crystal	space group	case	method	remark	result
orthorhombic CaAg<sub>2</sub>GeO<sub>4</sub>	I222, No. 23	-	vdW-DF-cx	doubtful: it includes the strain energy of another functional's geometry	E<sub>f</sub> -1.46 eV atom⁻¹
trigonal copper silicide (Cu<sub>7</sub>Si<sub>2</sub>)	P-3m1, No. 164	-	WC	-	mean density of states in a window of roughly ±0.2 eV centred on E<sub>F</sub> 0.238 states/eV per atom
orthorhombic CBrN	Pmmn, No. 59	-	evGW@r2SCAN	-	theoretical E<sub>gap</sub> 9.69 eV
FePd7	Fm-3m	+0.75% biaxial strain in the (110) plane	DFT (PBEsol)	-	volume 14.4 Å³/atom
rhombohedral ordered BeZnS<sub>0.5</sub>Te<sub>1.5</sub>	R3m, No. 160	-	HSE06 hybrid DFT	-	E<sub>f</sub> -0.63 eV atom⁻¹
triclinic C<sub>16</sub>H<sub>4</sub>Cl<sub>4</sub>N<sub>4</sub>	P-1, No. 2	-	HSE06+D3(BJ)	doubtful	m<sub>h</sub>* (harmonic average over directions) 1.397 m₀
rhombohedral aluminum oxide (Al<sub>6</sub>O)	R-3m, No. 166	-	MACE-MPA-0 (machine-learned potential)	-	softest optical mode frequency at q = 0 (negative if unstable) 83.69 cm^-1
orthorhombic indium aluminum selenide (InAlSe<sub>3</sub>)	Cmc2<sub>1</sub>, No. 36	-	DFT-LDA	-	theoretical minimum direct band gap 1.089 eV